DFT results

Task: estimate the r2SCAN on HSE06 geometries result for barium incorporated on the hafnium sublattice next to zirconium incorporated on the hafnium sublattice in monoclinic HfO2 (charge -1, spin 1/2, about C1 symmetry, nucleus: Hf with 7 O at 2.04 to 2.21 Å, 2.16 Å from the atom with the most spin) (remark: this charge is never the stable one; the isotropic part lacks core polarization).
Answer: isotropic hyperfine coupling constant of ¹⁷⁷Hf -9.67 MHz and ¹⁷⁷Hf anisotropic hyperfine parameter b (A∥ = a + 2b) -0.52 MHz

Q: What does DD-PBE0 on HSE06 geometries give for Y on Zr's site next to a vacancy of O in HfZrO4 in Pc (polar orthorhombic phase, Hf and Zr in alternate (001) planes, charge +2, spin 1/2, on the O site with 1 Hf and 2 Zr at a mean 2.11 Å, about C1 symmetry, nucleus: Hf with 7 O at 2.05 to 2.22 Å, 2.14 Å from the atom with the most spin) (remark: the isotropic part lacks core polarization)?
A: The isotropic hyperfine coupling constant of ¹⁷⁷Hf is -21.7 MHz and the ¹⁷⁷Hf anisotropic hyperfine parameter b (A∥ = a + 2b) is 0.67 MHz.